gaseous VOBr3, name: tribromooxovanadium | PBE0-D3(BJ)//ωB97X-D3(BJ) (remark: not checked against measurements) | first vertical ionization energy: 10.49 eV | IE_ad: 10.45 eV | EA_v: 3.10 eV | adiabatic electron affinity (AEA): 3.61 eV | negative-ion vertical detachment energy: 3.99 eV
gas-phase dissociative electron attachment e⁻ + InCl(OiPr) → In(OiPr) + Cl⁻ | ωB97M-V//ωB97X-D3(BJ) (remark: not checked against measurements) | E_th (thermochemical, 0 K): -1.53 eV
formation of adsorbed EtCp and SiI from adsorbed cyclo[C(CH2CH3)(SiI)CHCHCHCH] on silicon-terminated IrSi(011) (axis convention b < a < c) | optB88-vdW//rev-vdW-DF2 (remark: not checked against measurements; an adsorbate has partly split) | reaction energy for separately adsorbed reactants and products: 0.14 eV
60°-aligned WSe2 (bottom)/MoSe2 (top) heterobilayer with stacking order AbA-BaB, sites lettered from the bottom, anions in capitals, strained to a common lattice, in an applied vertical field D/ε0, positive upward, atoms held fixed, steps are vacuum above minus below, without the applied field's own drop | DFT (LDA) (remark: not checked against measurements) | potential step at an applied field of 2 V/nm: 2203.0 mV
P-4m2 Si3Ge with 2.5×10²⁰ Bi atoms/cm³ occupying 2.08% of the Ge positions, non-SOC calculation, ordered alloy host at its undoped r2SCAN lattice constants, periodic neutral impurity array | DFT-r2SCAN (remark: not checked against measurements) | number of delocalised electrons contributed per dopant: 1
amorphous Si3N4 with 4.3 NH2 and 4.3 NH per nm², reaction Mo(CO)6 → Mo(CO)5* + CO at a full inhibitor layer of acetylacetone (enol) (bound by Hacac + NH2* → C5H7O2* + NH3; 3.4 per nm²), less one molecule per cell,, 1.16 nm² cell, gas at 10 Pa | transition-state theory on HSE06-D3(BJ)//r2SCAN+rVV10 (remark: not checked against measurements; from a constrained structure, not a true saddle; its edge-sharing tetrahedra may be unusually reactive; one patch of a glass that a learned potential made; the slab has a lower form; with estimated vibrations) | log10 of net reaction events per site per second at 150 °C, disregarding competing reactions: -18.7 | log10 of net reaction events per site per second at 250 °C, disregarding competing reactions: -15.2 | log10 of net reaction events per site per second at 350 °C, disregarding competing reactions: -12.8
O-covered Cu(100) at a coverage of 3.9 O atoms/nm², starting from the clean surface, removal of one surface atom as CuO(g), lateral cell area of 1.01 nm² | RPBE//r2SCAN+rVV10 (remark: not checked against measurements; an upper bound) | removal energy at the easiest site found, with any ligands taken from the surface: 4.74 eV
reaction Al(CH3)(Cp)* → Al(CH3)* + (Cp)* on Al/Rh-terminated RhAl(110) | harmonic transition-state theory on optB88-vdW//rev-vdW-DF2 (remark: the same calculation in rev-vdW-DF2 missed its lab check on barriers) | lg(k_fwd/s⁻¹) at 200 °C: 11.0 | lg(k_fwd/s⁻¹) at 300 °C: 11.5 | lg(k_fwd/s⁻¹) at 400 °C: 11.8 | log10 of the reverse reaction rate per site in s⁻¹ at unit coverages and 300 °C: 9.4